Crystal; Space group; Case; Functional; Remark; Result
monoclinic ordered Hf0.5Zr0.25Ti0.25O2; Pm; neutral Ti on the Hf site (site 2 of 2), 24-atom cell, from the pure elements; MACE-MPA-0 (machine-learned potential); -; formation energy E_f 1.67 eV
WVO4; P21; -; DFT-r2SCAN; -; calculated E_gap 0.00 eV
rhombohedral MoZrLi2O6; R3; Co atom occupying a Li lattice site (3-fold site), 1 in 8; DFT-PBE; -; "cell length a 5.207 Å; length of lattice vector c 14.10 Å; average bond length at the dopant site (3 nearest neighbors) 2.068 Å; change in average atomic volume -0.093 %"
rhombohedral AlInCTe; R3m; (11-20)-oriented surface, 3.6 Å film; DFT-PBEsol; -; ionisation energy 5.07 eV
LiBaP; P31m; -; PBE0; -; "calculated largest eigenvalue gap in the neighborhood of the Fermi level 2.093 eV; calculated highest occupied to lowest unoccupied eigenvalue gap 2.093 eV"
tetragonal Ni2PdFe; I4/mmm; -; MACE-MPA-0 (machine-learned potential); without LO-TO splitting; highest optical phonon frequency at Γ 229 cm-1
orthorhombic V2NbSi6; C222; -; DFT-PBE; -; "cell length a 4.690 Å; lattice constant b 8.051 Å; length of lattice vector c 6.457 Å; ρ_calc 4.948 g/cm3; mean nearest-neighbour distance 2.510 Å; minimum nearest-neighbour distance 2.473 Å"
Sr2FeO4; -; (001) film, about 12 Å thick (on the ordered crystal's own axes); DFT-PBEsol; -; highest spin moment of any atom 2.754 μB